DFT results

At the MACE-MPA-0 (machine-learned potential) level, Ni$_6$PtFe$_2$ (space group No. 12) shows a shear modulus (VRH average) of 94.48 GPa, a polycrystalline Young's modulus (Hill) of 246.3 GPa, a ν$_H$ of 0.303, an isotropic aggregate V$_P$ of 5.694 km/s, a transverse wave speed c$_T$ in a polycrystalline solid of 3.024 km/s and an elastic-constant Debye temperature T$_D$ of 442.3 K.
According to MACE-MPA-0 (machine-learned potential), a (10$\bar{1}$0) slab of NiCo$_2$Si$_3$ (space group No. 164) (13.5 Å film) has a surface energy γ of 1.03 J m-2.